Calculated properties

crystal; symmetry; case; method; result
Mg4Zn2S4TeSe; No. 8; -; vdW-DF2; V/N 25.9 Å³ per atom
AgCu7; No. 123; (110) face, 3.7 Å film; DFT-HSE06; electron work function 4.50 eV
CaCdC4N4S4; No. 5; -; DFT-PBEsol; static dielectric constant 6.3
PdPtGe; No. 156; (11-20) face, 8.1 Å film; DFT-r2SCAN; specific surface energy 1.46 J/m2
Ru2CoAl2; No. 139; -; DFT-HSE06; magnetization M 0.60 μB/atom
Mg3CdZn2S6; No. 8; neutral Cd(Zn) (site 2 of 2), 36-atom cell; DFT-HSE06; "calculated widest gap in the density of states around EF 3.324 eV; calculated occupied-unoccupied gap 3.324 eV"
CsLaTe2; No. 166; -; AM05; "calculated widest gap in the density of states around EF 1.668 eV; calculated occupied-unoccupied gap 1.668 eV"
Sn3GeO8; C222; In substituting for Sn (site 2 of 2), 1 in 9; DFT-r2SCAN; "net spin magnetic moment per cell 1 μB; highest spin moment of any atom 0.123 μB"